Simulation summary

compound; case; theory; remark; result
amorphous InGaZnO4 with 6.9 OH per nm²; "C atom (in C6H17N2OZr; bonded to 2 H, N and C; one of 2 alike) of the adsorbed product of the step O-Zr(NEtMe)3* + H2O → O-Zr(NEtMe)2(OH)* + HNEtMe (earlier: Zr(NEtMe)4 binds at O-H and loses NEtMe as HNEtMe), coverage 0.86 per nm²"; r2SCAN ΔSCF on r2SCAN+rVV10 geometries; "its lab check passed, but had no case like this; one small patch, and a learned potential made the glass; the surface is metastable, as it has a lower form; the product may have lower forms"; C 1s core-level binding energy (CLBE, from the surface's pre-adsorption vacuum level, aligned to one measured peak) 290.54 eV
SOCl2 on unpassivated, bare Mo(110); coverage 0.89 per nm², reacted: split into S (on Mo), O (on Mo) and 2 × Cl (on Mo), 1 S-O and 2 S-Cl bonds opened; r2SCAN+rVV10; -; "minimum S-Mo distance between adsorbate S and surface Mo 2.39 Å; minimum Cl-Mo distance between adsorbate Cl and surface Mo 2.50 Å; minimum O-Mo distance between adsorbate O and surface Mo 2.01 Å"